DFT results

SiI2OC(CH3)(CHC(CH3)(O)) surface species on Si-terminated CoSi2(111) / rev-vdW-DF2 / shortest bond from adsorbate O to surface Si: 1.73 Å / shortest bond from adsorbate C to surface Co: 2.27 Å / shortest bond from adsorbate C to surface Si: 1.94 Å / shortest bond from adsorbate Si to surface Co: 2.22 Å / shortest bond from adsorbate Si to surface Si: 2.85 Å / shortest bond from adsorbate I to surface Si: 2.95 Å
OH adsorbed on amorphous SiO2 with 4.1 F per nm², coverage 0.69 per nm², intact / r²SCAN+rVV10 (remark: one small patch, and a learned potential made the glass; the surface is metastable, as it has a lower form) / shortest bond from adsorbate O to surface Si: 1.82 Å / largest change in O-H bond length on adsorption: 0.001 Å
CH3O on tetragonal WSi2(112) with Si termination / rev-vdW-DF2 / shortest bond from adsorbate O to surface Si: 1.66 Å / C-H bond length within the adsorbate: 1.10 Å / C-O bond length within the adsorbate: 1.43 Å
atomic O adsorbed on Ni/Si-terminated NiSi(010) (axes b < a < c) / rev-vdW-DF2 / shortest bond from adsorbate O to surface Si: 1.72 Å
adsorbed SiClOC(CH3)(CHC(CH3)(O)) on PtSi(011) (Si termination, lattice parameters b < a < c) / rev-vdW-DF2 / shortest bond from adsorbate O to surface Si: 1.67 Å / shortest bond from adsorbate C to surface Si: 1.97 Å / shortest bond from adsorbate Si to surface Si: 2.31 Å / shortest bond from adsorbate Si to surface Pt: 2.41 Å / longest C-C bond length within the adsorbate: 1.52 Å / longest C-O bond length within the adsorbate: 1.46 Å
OSiO on tetragonal MoSi2(112) with Si termination / rev-vdW-DF2 (remark: the surface itself rearranges) / shortest bond from adsorbate O to surface Si: 1.79 Å / shortest bond from adsorbate Si to surface Mo: 2.34 Å / shortest bond from adsorbate Si to surface Si: 2.49 Å / longest O-Si bond length within the adsorbate: 1.66 Å
PO on Si-terminated TaSi2(10-12) / rev-vdW-DF2 (remark: some starts fell apart, so it may be short-lived) / shortest bond from adsorbate O to surface Si: 1.75 Å / shortest bond from adsorbate O to surface Ta: 2.22 Å / shortest bond from adsorbate P to surface Si: 2.26 Å / shortest bond from adsorbate P to surface Ta: 2.63 Å / O-P bond length within the adsorbate: 1.82 Å
O3 on the OH/H-terminated Si0.5Ge0.5(100) surface (OH on each dimer's Si, H on its Ge, on alternate sides of the row), adsorbed without dissociation, 0.82/nm² / r²SCAN+rVV10 (remark: the gap nearly closes, so it's sensitive to the cell and method; one random arrangement of the alloy; at best metastable, as a reacted form is lower in r2SCAN+rVV10; a bond of the surface opens) / shortest bond from adsorbate O to surface Si: 1.70 Å / largest change in O-O bond length on adsorption: 0.232 Å
PO adsorbate on Si-terminated RhSi(011) with the MnP structure (lattice axes b < a < c) / rev-vdW-DF2 / shortest bond from adsorbate O to surface Si: 1.73 Å / shortest bond from adsorbate P to surface Rh: 2.32 Å / shortest bond from adsorbate P to surface Si: 2.68 Å / O-P bond length within the adsorbate: 1.67 Å